Calculated properties

crystal & space group & system & theory & result \\
\hline
HgCd3Te4 & I-42m & - & r2SCAN+rVV10 & average volume per atom 34.6 Å3/atom \\
Ba$_2$S$_2$Sb$_3$ScTh$_2$ & No. 139 & - & r2SCAN+rVV10 & average volume per atom 30.8 Å3/atom \\
BaCu$_6$La$_9$N$_{12}$Sr$_2$ & No. 12 & - & DFT-r2SCAN & magnetization M 0.00 μB per atom \\
B20 RhSi(210) surface & - & - & DFT-r2SCAN & surface energy γ 1.68 J m⁻² \\
Mo$_3$N$_4$ & No. 186 & - & DFT-r2SCAN & calculated energy band gap 0.00 eV \\
Mg$_3$N$_4$Ti$_4$ & No. 164 & - & DFT-r2SCAN & compression modulus 141 GPa \\
Sn$_4$Y & No. 87 & - & DFT-r2SCAN & rigidity modulus 27 GPa; elastic modulus 71 GPa \\
anti-Ruddlesden-Popper Sr4P2O & I4/mmm & - & G0W0 with spin-orbit coupling & calculated energy band gap 2.42 eV \\
AsGa$_2$InSb$_2$ & No. 36 & - & r2SCAN+rVV10 & rigidity modulus 33 GPa; elastic modulus 82 GPa \\
HPt$_3$Tb(11$\bar{2}$0) surface & No. 160 & - & RPBE & DFT (RPBE) adsorption energy for C* 2.12 eV \\
CuS$_4$Se$_4$Zr$_4$ & No. 216 & - & DFT-r2SCAN & magnetization M 0.00 μB per atom \\
In$_2$O$_5$Ti & No. 62 & - & r2SCAN+rVV10 & rigidity modulus 82 GPa; elastic modulus 216 GPa \\
N$_2$TaZr(10$\bar{1}$2) surface & No. 194 & - & DFT-r2SCAN & vacuum work function 3.54 eV \\
FeCo2Ni2 & P4/mmm & (115) surface & RPBE & DFT (RPBE) adsorption energy for O* -0.14 eV \\
BaC$_2$N$_4$Zn(102) surface & No. 122 & - & DFT-r2SCAN & surface energy γ 0.59 J m⁻² \\
MgNi$_2$Si$_2$ & No. 164 & - & DFT-HSE06 & average volume per atom 13.2 Å3/atom \\